inverse spinel Zn2SnO4 (Imma, no. 74); HSE06; calculated band gap 2.82 eV